Calculated properties

DD-PBE0 on HSE06 geometries predicts that interstitial oxygen adjacent to interstitial oxygen in quartz (SiO2) (space group P3221) (charge -1, spin 1/2, about C1 symmetry, nucleus: Si with 5 O at 1.63 to 1.97 Å, 2.72 Å from the atom with the most spin) (remark: the isotropic part lacks core polarization) has a Si-29 contact hyperfine constant of 6.28 MHz and a b(²⁹Si) (A∥ = a + 2b) of -0.84 MHz.
DD-PBE0 on HSE06 geometries predicts that a tantalum interstitial defect in diamond cubic Si (space group Fd-3m) (charge 0, spin 1/2, about C3v symmetry, nucleus: Si with 4 Si at 2.34 to 2.35 Å, 4.53 Å from the atom with the most spin, mean of 3 alike) (remark: sensitive to the k-mesh; the isotropic part lacks core polarization) has a Si-29 contact hyperfine constant of -18.0 MHz and a b(²⁹Si) (A∥ = a + 2b) of -0.54 MHz.
DD-PBE0 on HSE06 geometries gives nitrogen-site oxygen in beta-Si3N4 (charge -2, spin 1/2, on the N site with 3 Si at a mean 1.74 Å, about C1 symmetry, nucleus: Si with 4 N at 1.71 to 1.74 Å, 5.1 Å from the atom with the most spin) (remark: this charge is never the stable one; the isotropic part lacks core polarization) a Si-29 contact hyperfine constant of -29.2 MHz and a b(²⁹Si) (A∥ = a + 2b) of -1.55 MHz.
HSE06 predicts that a nitrogen interstitial defect adjacent to silicon-site arsenic in 4H-SiC (space group P63mc) (4H polytype, charge +1, spin 1/2, on the quasi-cubic site of Si, about C1 symmetry, nucleus: Si with 1 N at 1.72 Å and 3 C at 1.84 to 1.91 Å, 2.52 Å from the atom with the most spin, mean of 2 alike) (remark: the isotropic part lacks core polarization) has a Si-29 contact hyperfine constant of -72.1 MHz and a b(²⁹Si) (A∥ = a + 2b) of -5.12 MHz.
PBEsol on HSE06 geometries predicts that a vacant silicon site adjacent to a vacant nitrogen site in sinoite (Si2N2O) (charge 0, spin 1/2, about C1 symmetry, nucleus: Si with 1 O at 1.63 Å and 3 N at 1.72 to 1.73 Å, 1.72 Å from the atom with the most spin, mean of 2 alike) (remark: the isotropic part lacks core polarization) has a Si-29 contact hyperfine constant of 27.8 MHz and a b(²⁹Si) (A∥ = a + 2b) of -0.77 MHz.